MgGaAlSe4 (I-4) (at 2 GPa) was studied in DFT (LDA), where its volume equals 23.2 Å³/atom.
Within PBE+U, NaCoF4 (Pbcn) is found to have a volume of 13.0 Å³/atom.
lead tin telluride (Pb<sub>3</sub>SnTe<sub>4</sub>) (P4/mmm, No. 123) (ε<sub>biax</sub> = -1.2% in the (001) plane) was studied in GFN1-xTB (tight binding), where its volume equals 28.2 Å³/atom.
NbOI<sub>2</sub> (C2, No. 5) (-3% axial strain in the [001] direction) was studied in r2SCAN+rVV10, where its volume equals 26.7 Å³/atom.